First-principles data

Q: What does the RPA on the volume (on r²SCAN's orbitals) give for KCaSiO4H (space group P2_1, no. 4)?
A: The V0 (RPA) is 12.68 Å³/atom.

Q: What does r²SCAN give for the (201) facet of FeSi-type MnSi?
A: The surface energy σ is 1.88 J/m^2.

Task: estimate the r²SCAN+rVV10 result for Cd2Ga2Se5 (space group P21).
Answer: volumetric mass density 5.44 g cm⁻³, signed distance to the hull of all other phases (positive above) 5 meV/atom and cohesive energy 3.20 eV atom⁻¹

Q: What does r²SCAN give for the (10-11) facet of ZnK4P2 (space group R-3m, no. 166)?
A: The surface energy σ is 0.23 J/m^2.